formula	symmetry	method	remark	net magnetic moment μ [μB per atom]
monoclinic ScZr2Ni2	C2/m	r2SCAN	-	0.00
trigonal Ba9In3O2	P-3m1	r2SCAN	the magnetic order is undecided	0.16
LiNi2Si4	R-3m	r2SCAN	-	0.00
rhombohedral CoGa(BO3)2	R-3	r2SCAN	-	0.00